DFT results

stepped 4H-SiC(0001) surface with bilayer steps, H-terminated except at the reaction site, reaction PH2* → PH* + H* (decomposition of an adsorbed fragment; the group's H moves to a surface C atom that is two bonds from its site) at two neighbouring atoms of a step's edge (C-PH2 and bare C), surface supercell of 2.62 nm²
functional: transition-state theory on rev-vdW-DF2//r²SCAN+rVV10
remark: r2SCAN+rVV10 missed its lab check on barriers
log10[k(1100 °C)/s⁻¹], starting from the first state of the path: 11.6
log10[k(1350 °C)/s⁻¹], starting from the first state of the path: 11.8
log10[k(1600 °C)/s⁻¹], starting from the first state of the path: 12.0

low-density amorphous InGaZnO₄ (5.53 g/cm³), In atom (bonded to 4 O; to 5 O without the defect; 3.48 Å from the defect) at interstitial H (charge +1; as a hydroxyl; nearest metals Zn at 2.6 Å, In at 2.7 Å, In at 2.8 Å, Ga at 3.2 Å and Ga at 3.2 Å)
functional: HSE06 on r²SCAN geometries
remark: such values missed their lab check, which had only other elements; a learned potential made the glass; includes a lasting rearrangement of the glass
indium-115 quadrupolar coupling C_Q: -301 MHz

reaction Al(C2H5)3* → Al(C2H5)2* + C2H5* on Al-terminated θ-CuAl2(001) precovered with 1.1 dmap per nm², 1.83 nm² cell, dmap: 1-dimethylamino-2-propoxide
functional: r²SCAN+rVV10//rev-vdW-DF2
remark: the same calculation in rev-vdW-DF2 missed its lab check on clean surfaces' barriers; it may split as it lands; the saddle has no imaginary mode on a rigid slab; the saddle is mainly another motion than the bond's breaking
forward activation barrier from the adsorbed reactant: 0.17 eV

monoclinic HfO2 (space group P21/c), interstitial O next to interstitial O, in its lowest form at each charge
functional: DFT-r2SCAN
remark: the supercell may bias an open shell's anisotropy; not checked against measurements
strain derivative of the defect formation energy, dE_f/dε, for biaxial tension in the (001) plane, q = +1, EF at the VBM: -97 meV/%
linear coefficient of E_f(ε) for uniaxial stress in the [100] direction, ε > 0 in tension, charge state +1, εF at the VBM: -15 meV/%

CO2 adsorbed on Si(100)-(2×1), with one H on each dimer atom, coverage 0.85 per nm², intact
functional: r²SCAN+rVV10
remark: at best metastable, as a reacted form is lower in r2SCAN+rVV10
sum of the net atomic Bader charges over the adsorbate: -0.03 e
change in vacuum level on adsorption: 0.03 eV

columbium (space group #229), freestanding 3.05-nm-thick (110)-oriented thin film, number of atomic layers N = 13
functional: PBEsol on rescaled r²SCAN geometries
remark: not checked against measurements
energy per atom relative to the bulk crystal at 0 K: 0.168 eV/atom
surface excess energy based on nominal area at 0 K: 2.30 J/m^2

amorphous 2:1:2 indium-gallium-zinc oxide, O atom (bonded to 1 In, 1 Ga and 1 Zn at 1.83 to 2.14 Å), pristine, quenched model 2
functional: HSE06 on r²SCAN geometries
remark: such values missed their lab check; a learned potential made the glass
oxygen-17 quadrupolar coupling C_Q: -3.53 MHz

HfAl (space group #63), jump of one matrix aluminum atom into an adjacent vacant aluminum site, jump vector (1, 0, 0) in fractional coordinates, jump length 3.25 Å
functional: PBEsol + a wind-force scattering model
remark: the same calculation in r2SCAN missed its lab check; its sign is often wrong in transition metals
electromigration wind-force coefficient K, Z*_wind × ρ, with j parallel to the jump vector (negative = force in the direction of electron flow): 95 μΩ-cm

wz-AlN with a cation-site Sc concentration of 16.7%, uniform switching path through layered-hexagonal, (0001) film, ε_biax = +2%, one quasirandom Al₄₀Sc₈N₄₈ cell
functional: r²SCAN+rVV10
volume per cation at the transition state: 19.82 Å3
(c/a)_TS: 1.341
calculated energy gap (at the transition state): 2.4 eV

tungsten-doped tetragonal Hf₀.₅Zr₀.₅O₂ (P42/nmc), 6.25% of cation sites occupied by W, with compensating vacancies on 3.12% of cation sites, fully relaxed, single Zr₁₅Hf₁₄W₂O₆₄ SQS
functional: DFT-PBEsol
remark: not checked against measurements; the tetragonal cell is distorted, and is tetragonal only on average
average high-frequency dielectric constant ε∞: 5.37

SiH₃SiH₂ on Br-precovered Mo(110) (5.3 Br/nm²), A = 1.12 nm²
functional: rev-vdW-DF2
remark: the layer rearranges into a higher form than its reference, and a lower one may exist; an adsorbed state may be short-lived
nearest-neighbour Si_ads–Mo_surf distance: 2.53 Å
nearest-neighbour H_ads–Mo_surf distance: 1.87 Å
maximum Si-H bond length within the adsorbate: 1.70 Å
Si–Si bond length in the adsorbate: 2.35 Å

nickel monoaluminide (space group #221), pair of substitutional Ti on the Al site and off-centre substitutional C on the Ni site, structure type: CsCl, supercell: 108 sites, pair distance: 4.54 Å, site-to-site distance: 4.75 Å, shared host neighbors: none, C coordination: 1 Ni + 4 Al
functional: RPBE on rescaled r²SCAN geometries
remark: not checked against measurements; the lone C has another site of nearly the same energy; may include binding to the vacancy beside C
Eb (positive if bound): 0.031 eV

amorphous indium-zinc oxide (1:3 In:Zn), O atom (neighbours Zn at 1.92 Å (which has 4 O), Zn at 2.04 Å (4 O), Zn at 2.06 Å (5 O), In at 2.20 Å (5 O)), quenched sample no. 3, free of defects, convolved with a 1 eV broadening function, energies calibrated on the observed peak of ZnO
functional: r²SCAN with a full core hole
remark: not checked against measurements; a learned potential made the glass
oxygen K-edge photoabsorption cross section at peak 1 of 3: 1.11 Mb
O K-edge XAS peak cross-section (peak 2 of 3): 0.51 Mb
maximum cross-section of the 3rd of 3 peaks in the O K-edge absorption spectrum: 0.49 Mb

isolated neutral Mn–Se atom pair, lowest electronic state found, positive when Se carries the partial positive charge
functional: scalar-relativistic r²SCAN
μ(R = 1.2 Å): -0.18 D
μ(R = 1.3 Å): -0.89 D
μ(R = 1.4 Å): -1.56 D
μ(R = 1.5 Å): -2.13 D
μ(R = 1.6 Å): -2.66 D
μ(R = 1.8 Å): -3.69 D

anatase-type TiO₂ containing 2 oxygen vacancies and 4 Ti-site Al for every 8 formula units, lowest in energy of the arrangements tried, relaxed to σij = 0, P1 space group, ideal anatase frame with a ≤ b, one domain, fixed-strain response at 0 K
functional: DFT (LDA)
remark: the same calculation in r2SCAN+rVV10 missed its lab check; the anatase cell is probably only metastable; the anatase cell is partly reconstructed
orientationally averaged static dielectric constant: 14.7
static κ along the a axis: 11.4
static permittivity εb: 16.7
static k value in the c direction: 16.1

gas-phase electron-impact dissociative ionization HfH₃Cl + e⁻ → H⁺ + HfH₂Cl + 2e⁻
functional: r²SCAN-D4//ωB97X-D3(BJ)
remark: not checked against measurements
thermochemical threshold at 0 K: 16.86 eV

clean (110) surface of tungsten, reaction Hf(OiPr)4 → C12H27HfO4* + H* (by C-H scission; Hf(OiPr)4 = tetraisopropoxohafnium) at a full inhibitor layer of acetic acid (bound by AcOH → C2H3O2* + ½ H2; 7.4 per nm²), less one molecule per cell,, supercell area of 1.48 nm²
functional: r²SCAN+rVV10
q_Bader of the reacting W atom at the transition state: 0.36 e
q_Bader of the reacting C atom at the transition state: -0.28 e
q_Bader of the reacting H atom at the transition state: -0.24 e

surface reaction SiF₂_ads → SiF_ads + F_ads on single-crystal Ir(211)
functional: RPBE//rev-vdW-DF2
remark: not checked against measurements
reaction energy relative to isolated adsorbed species, without coadsorbate interactions: 0.20 eV

bare Cu(110) following fluorine adsorption, 5.6 × 10¹⁴ cm⁻² F added, removal of one surface atom as Cu(g), cell area 0.72 nm²
functional: rev-vdW-DF2//r²SCAN+rVV10
remark: not checked against measurements; an upper bound
energy required for removal at the least strongly held site found, any ligands being taken from the surface: 4.01 eV

Si₃₂C₁₆O₄₈H₃₂ supercell representing OSG (SiCOH) with one CH₂ bridge per three oxygen bridges, reaction Si-O + HCl → Si-Cl + H-O of one molecule with one Si-O bond, site selected as typical, Si–O distance 1.63 Å, first shell of 3 O and 1 C for the attacked Si and 2 Si for the leaving O, Si–O–Si = 140°
functional: r²SCAN+rVV10
remark: not checked against measurements; the glass is a bond-switching model
energy of the unreacted molecule adjacent to the bond vs. the isolated molecule and guest-free glass: -0.35 eV

zinc-blende InP (space group F-43m), Al on In's site
functional: DFT-HSE06
Al–P nearest-neighbour bond length for charge 0: 2.41 Å
Al off-site displacement, q = 0: 0.02 Å

loss of one I atom from adsorbed AlFI₂ to the surface, forming AlFI* and I*, on Al-terminated Al₃Ta(110)
functional: harmonic transition-state theory on RPBE//rev-vdW-DF2
log10(k1/s⁻¹), forward step, T = 200 °C: 7.4
log10(k1/s⁻¹), forward step, T = 300 °C: 8.3
log10(k1/s⁻¹), forward step, T = 400 °C: 8.9
log10 of the reverse rate constant in s⁻¹ at 300 °C, per site at unit coverages: 11.1
log10 of the reaction probability per incident gas molecule at 300 °C: 0.0

decomposition of adsorbed CH₂C(O)CHC(CH₂)O to adsorbed CH₂C(CH)O and adsorbed CH₂CO on the Ni(111) surface
functional: rev-vdW-DF2
remark: not checked against measurements
reaction energy relative to isolated adsorbed species, without coadsorbate interactions: 0.86 eV

amorphous In-Ga-Zn oxide (In:Ga:Zn = 4:2:3), H atom (neighbours In at 1.87 Å (which has 5 O), In at 1.91 Å (5 O); nearest O at 2.65 and 2.77 Å) at interstitial H (charge -1; as H on metal; nearest metals In at 1.9 Å, In at 1.9 Å, Zn at 3.5 Å, Zn at 3.5 Å and In at 3.6 Å)
functional: LAK on r²SCAN geometries
remark: such values missed their lab check, which had only other elements; a learned potential made the glass; usually not the lowest form at this charge; includes a lasting rearrangement of the glass
²H NMR quadrupolar coupling parameter C_Q: 0.071 MHz
EFG asymmetry parameter η: 0.12

pristine (100) surface of TiN, MoCl5 adsorbed on a full inhibitor layer of 1,2,4-triazole (bound by triazole → C2H2N3* + ½ H2; 5.6 per nm²), less one molecule per cell,, supercell area of 1.78 nm²
functional: transition-state theory on rev-vdW-DF2//r²SCAN+rVV10
remark: not checked against measurements; with estimated vibrations
Arrhenius activation energy for molecular desorption (400 °C): 1.26 eV
log10 k_des (k_des in s⁻¹) for desorption of the intact molecule at 250 °C: 7.1
log10 k_des (k_des in s⁻¹) for desorption of the intact molecule at 400 °C: 9.9
log10 k_des (k_des in s⁻¹) for desorption of the intact molecule at 550 °C: 11.6

gas-phase reaction TaI5 + H2O → TaI4(OH) + HI
functional: CCSD(T)//PBE0-D3(BJ)
remark: not checked against measurements
enthalpy change of the reaction at 298 K: -5.4 kJ mol⁻¹

atomic F adsorbed on hydroxylated anatase TiO2(001), with 4.7 terminal OH per nm², coverage 0.78 per nm²
functional: r²SCAN+rVV10
remark: not checked against measurements; the real surface's reconstruction is left out
adsorption energy (negative if bound): -2.03 eV
binding energy relative to ½ F₂ (negative = more stable than ½ F₂): -1.17 eV

Be-substituted InP (F-43m, In-site dopant fraction 6.25%, dopant concentration 1.2×10²¹ cm⁻³), periodic dopant array, charge state q = 0, cell fixed to the undoped r2SCAN+rVV10 lattice, no SOC
functional: HSE06 on r²SCAN geometries
remark: not checked against measurements
Fermi velocity relative to that of the undoped band, corrected for supercell zone folding: 0.97
Bloch character of the unfolded band at the Fermi energy: 96 %
Be-projected weight of the band at EF: 0.9 %
band weight on replaced host atom (undoped, at FS): 1.6 %

the gas-phase dissociation GeHI3 → GeHI2 + I
functional: PBE0-D3(BJ)//ωB97X-D3(BJ)
remark: not checked against measurements
dissociation energy at 0 K: 2.53 eV

near-interface dangling-bond defect on a Si atom bonded to three O atoms, in SiO₂ on (001) silicon (model 2), in the amorphous SiO₂, 2.6 Å away from interface 1
functional: DFT-HSE06
remark: one site in one model; one charge is only metastable; this method missed its lab check
thermodynamic transition level ε(0/-1) relative to the Si valence band maximum: 1.50 eV

self-trapped holes (a peroxide at charge +2) in amorphous In-Ga oxide (In:Ga = 3:1), on atoms within a few Å of an O site at the top of the valence band, originally bonded to Ga at 1.81 Å, In at 2.08 Å, In at 2.09 Å, Fermi level at the conduction band minimum, against the perfect film
functional: HISS
remark: a learned potential made the glass; not checked against measurements, and a related check on crystals missed; a single hole may be bound too weakly; one site in one model
formation energy in charge state +1: 2.17 eV

first intermediate in the aqueous cleavage of the Si-N bond of Si(NH2)2F-N(SiH3)2 (a cluster model of silicon nitride) by acid hydrolysis with H3O⁺, 3 further explicit waters, etchant at 1 mol/L, associative path; at this point: adduct
functional: B3LYP-D4/C-PCM
length of the Si–N bond to the leaving group: 1.736 Å
new-bond length d(Si–O): 1.853 Å
angle subtended at the central atom by the added group and the leaving group: 93 deg